r2SCAN predicts that Ca1 Ge1 Hg1 [P6$_{3}$/mmc] has a width of the hyperbolic range of photon energy of 0.00 eV, a chroma C* of 7, a lightness L* of 81, a redness a* of -6, a yellowness b* of 4 and a least plasma energy over polarisations of 0.78 eV. r2SCAN predicts that Sc2RuOs [Fm-3m] has a width of the hyperbolic range of photon energy of 0.00 eV, a chroma C* of 9, a lightness L* of 69, a redness a* of -9, a yellowness b* of -1 and a least plasma energy over polarisations of 7.58 eV.